First-principles data

Compound; Space group; experiment; Theory; Remark; Total magnetic moment per atom [Bohr magnetons per atom]
ZrNb2C3; Immm; -; r²SCAN; -; 0.00
MgAl2GeN4; I-42m; -; r²SCAN; -; 0.00
CrB-type TiB; -; -; r²SCAN; -; 0.00
stannite Cu2CdSnS4; -; -; HSE06; -; 0.00
Ir7B3; P63mc; -; r²SCAN; -; 0.00
YHfN; P-6m2; -; r²SCAN; -; 0.00
hcp Ru; P63/mmc; -; r²SCAN; -; 0.00
Sr3As4O12; Im-3m; -; r²SCAN; -; 0.00
Nb3Te4; P63/m; -; LDA; -; 0.00
CuGaTeSe; I212121; -; r²SCAN; -; 0.00
NaAuO2; Cmcm; -; r²SCAN; -; 0.00
Cr2TcS4; C2/m; -; r²SCAN; the magnetic order is undecided; 0.00
K4CuTeO6; P-1; -; r²SCAN+U; the magnetic order is undecided; 0.00
Ag2ZnSiSe3S; Cm; -; HSE06; -; 0.00
CrTaO4; I41md; -; r²SCAN; the magnetic order is undecided; 0.50
Li2PdIn; F-43m; -; PBEsol; -; 0.00
AlGe2Bi; I-42d; -; r²SCAN+rVV10; -; 0.00
YMg2In3; Pmmm; -; PBEsol; -; 0.00
ZrTa2N4; Cmcm; -; r²SCAN; -; 0.00
Hf3SnO8; P-1; -; HSE06; -; 0.00
orthorhombic LaTiO3; Pnma; LaTiO3 (phase not stated): saturation moment per atom 0.0014 μB (polycrystal, 4.2 K, weak ferromagnet, approximate value); r²SCAN+U; -; 0.00
Sc3Zr2In3; Immm; -; r²SCAN; the magnetic order is undecided; 0.00
CaUO4; R-3m; -; HSE06; -; 0.00
WOs3; P63/mmc; -; r²SCAN; -; 0.00